Computed values

(100) Ca2Ni2Zn surface (Immm, orthorhombic), slab thickness = 8.2 Å by DFT-LDA -> calculated band gap E_g 0.00 eV